Task: estimate the harmonic transition-state theory on rev-vdW-DF2 result for the reaction Ru(dmpd)2* → Ru(CH3C(CH)CHC(CH2)CH3)(dmpd)* + H* on Ru(0001) precovered with 0.6 dmpd per nm² (1.59 nm² cell, dmpd: 2,4-dimethylpentadienyl) (remark: this method missed its lab check on clean surfaces' barriers; may be too fast, as any rise to the separated fragments isn't counted).
Answer: log10 of the forward rate coefficient in s⁻¹ at 200 °C 12.4, log10 of the forward rate coefficient in s⁻¹ at 300 °C 12.6 and log10 of the forward rate coefficient in s⁻¹ at 400 °C 12.7